Zr3CN (R3m) was studied in PBEsol, where its calculated band gap E_g equals 0.00 eV.

ZnTe (P6422) (+0.75% biaxial strain in the (0001) plane) was studied in PBEsol, where its lattice parameter along the a axis equals 4.298 Å, its c equals 9.513 Å, its crystal density equals 6.317 g/cm³, its nearest-neighbor distance averaged over all atoms equals 2.671 Å, its minimum distance from Te to its nearest neighbors equals 2.671 Å and its largest Te–ligand distance in the first coordination shell equals 2.671 Å. Experimentally, unstrained ZnTe (F-43m) has a density of 5.6 g/cm³.

Within PET-OMat-S (machine-learned potential), FeB-type HfSi (biaxial ε_∥ = +2.4%, (100) plane) is found to have a strain energy of 16.02 meV atom⁻¹ and a mean in-plane stress σ_∥ (positive = tensile) of 6.150 GPa.

Mg2Cd2SeTe3 (Fmm2) was studied in PBEsol, where its lattice parameter along the a axis equals 8.994 Å, its b-axis lattice constant equals 9.021 Å, its c equals 12.62 Å, its crystal density equals 4.769 g/cm³, its nearest-neighbor distance averaged over all atoms equals 2.679 Å and its minimum distance from Te to its nearest neighbors equals 2.777 Å.

Ti5Pt3Si8 (Pm) was studied in rev-vdW-DF2, where its enthalpy of formation equals -0.55 eV per atom.

Within r2SCAN, Mg2Cr2Nb2O9 (C2) is found to have a maximum local spin moment of 3.590 μB.

Sb6TeSe5 (P3m1) (at the lattice parameters of Bi6TeSe5) was studied in PBE+D3(BJ), where its nearest-neighbor distance averaged over all atoms equals 2.924 Å and its mean distance between the Sb site and its first-shell neighbors equals 3.002 Å.

Be2C (Fm-3m) (-2.25% uniaxial strain along [111]) was studied in TPSS, where its hole effective mass m_h* harmonically averaged over directions equals 0.312 m0.